Calculated properties

rev-vdW-DF2 gives AlBr adsorbed on W(110) a ΔZPE_ads of 0.04 eV, a Bader net charge Q_ads of 0.53 e, a ΔΦ (after minus before adsorption) at one adsorbate per 1.14 nm² of 0.36 eV and a wavenumber of the stiffest harmonic adsorbate mode of 471 1/cm. DFT-r2SCAN gives an O atom (bonded to 1 In and 2 Ga; 2.67 Å from the defect) at an O vacancy (charge +2; the missing O was bonded to 2 In and 1 Ga; nearest metals In at 2.3 Å, In at 2.4 Å, Ga at 2.6 Å, Zn at 3.4 Å and Ga at 3.5 Å) in amorphous In-Ga-Zn oxide (In:Ga:Zn = 3:1:2) (remark: such values missed their lab check; a learned potential made the glass) a ¹⁷O C_Q of 3.27 MHz and a quadrupolar asymmetry parameter η_Q of 0.66. r2SCAN+rVV10 predicts that beryllium-doped ZnO, hexagonal BN-like polymorph with planarity enforced, 4.17% cation-site doping (relaxed lattice parameters and positions (zero stress), one Zn46Be2O48 SQS, no configurational averaging) has a CN_eff(Zn) of 4.3, a mean interatomic distance from Zn to its bonded neighbors of 2.014 Å, a CN_eff(Be) of 3.0, a mean interatomic distance from Be to its bonded neighbors of 1.645 Å, a CN_eff(O) of 4.0 and a mean interatomic distance from O to its bonded neighbors of 1.978 Å. HSE06-D3(BJ)//r2SCAN+rVV10 predicts that the reaction Mo(CO)6 → Mo(CO)5* + CO at a full inhibitor layer of hexafluoroacetylacetone (enol) (bound by Hhfac + NH2* → C5HO2F6* + NH3; 1.7 per nm²) on amorphous Si3N4, surface groups: 4.3 NH2/nm² + 4.3 NH/nm² (1.16 nm² supercell) (remark: not checked against measurements; its edge-sharing tetrahedra may be unusually reactive; one patch of a glass that a learned potential made; the slab has a lower form) has an E_TS relative to the separated reactants of 1.66 eV, a barrier height measured from the adsorbed state of 2.07 eV, a transition-state energy difference between the inhibited and uninhibited surfaces (inhibited − uninhibited, each at its best site) of 1.17 eV, an energy of the adsorbed products relative to the separated reactants of 1.49 eV and an energy of the separated products relative to the separated reactants of 1.06 eV. r2SCAN on HSE06 geometries predicts that interstitial Ru in monoclinic HfO2 in P21/c (charge +3, spin 1/2, about Ci symmetry, nucleus: O with 3 Hf at 2.06 to 2.08 Å, 3.7 Å from the atom with the most spin, mean of 2 alike) (remark: in a test radical the isotropic part was over 25% off the all-electron value) has a ¹⁷O Fermi contact term of -1.28 MHz and an anisotropic part b of the ¹⁷O hyperfine interaction (A∥ = a_iso + 2b) of -0.96 MHz. r2SCAN with a full core hole gives an O atom (neighbours Ga at 1.91 Å (which has 4 O), Zn at 1.97 Å (5 O), Zn at 2.05 Å (4 O), Zn at 2.10 Å (4 O)) in amorphous indium gallium zinc oxide with an atomic ratio of In:Ga:Zn = 1:2:1 (quenched sample no. 2, free of defects, convolved with a 1 eV broadening function, energies calibrated on the observed peak of ZnO) (remark: such values missed their lab check; a learned potential made the glass) an O K-edge onset energy (σ = 0.25 Mb) of 532.57 eV, a centroid energy of the O K-edge absorption spectrum between 528 and 548 eV of 538.58 eV, an energy of the 1st of 3 peaks in the oxygen K-edge X-ray absorption spectrum of 534.8 eV, an E_peak (O K-edge XAS, 2nd of 3 peaks) of 537.8 eV and an oxygen K-edge NEXAFS peak position (3rd peak out of 3) of 545.0 eV. HSE06 (partly with r2SCAN force constants) + T-matrix and Boltzmann transport predicts that K on Al's site in wurtzite AlN in P63mc (charge -2, no free-carrier scattering, 1e20 defects/cm³, averaged over directions) (remark: the same calculation in r2SCAN missed its lab check on dopants that give free carriers) has a lattice thermal conductivity at 300 K with defect scattering from the mass difference only of 299 W/mK. scalar-relativistic CCSD(T) gives an isolated neutral F–Ba atom pair (energies in the center-of-mass system, classical scattering by the repulsive branch of the lowest state identified) (remark: not checked against measurements) a cross section for momentum transfer at an energy of 100 eV of 3.23 Å² and a cross section for momentum transfer at an energy of 300 eV of 2.03 Å². r2SCAN+rVV10 predicts that Fe-doped polar orthorhombic Hf0.5Zr0.5O2 (Pca2₁) with Fe on 12.5% of cation sites and charge-compensating vacancies on 3.12% of O sites (zero stress, single Hf14Zr14Fe4O62 SQS, single domain, axis 1 ∥ long axis, axis 3 ∥ P (fluorite reference)) has an e33^clamped-ion of 0.50 C m⁻², a piezoelectric tensor component e33, internal-displacement contribution of -1.87 C m⁻² and a clamped-ion elastic constant C33 of 429 GPa. a collision-limit estimate on ωB97M(2)//PBE0-D3(BJ) predicts that the gas-phase reaction RuCpH(CO)2 → RuH(CO)2 + Cp (remark: not checked against measurements; far from the other functionals) has an upper-bound log10 k(p→∞) at 200 °C, with k in s⁻¹ of -34.3, an upper-bound log10 k(p→∞) at 300 °C, with k in s⁻¹ of -24.7 and an upper-bound log10 k(p→∞) at 400 °C, with k in s⁻¹ of -17.9. r2SCAN + spin-orbit coupling predicts that Zr5CuSn3 in P63/mcm (r2SCAN structure) has a Fermi velocity averaged over the Fermi surface of 2.81 ×10⁵ m/s. a collision-limit estimate on CCSD(T)//PBE0-D3(BJ) predicts that the gas-phase reaction HfI(NMe2)3 → Hf(NMe2)3 + I (remark: not checked against measurements) has an upper-bound log10 k(p→∞) at 200 °C, with k in s⁻¹ of -28.2, an upper-bound log10 k(p→∞) at 300 °C, with k in s⁻¹ of -20.3 and an upper-bound log10 k(p→∞) at 400 °C, with k in s⁻¹ of -14.7.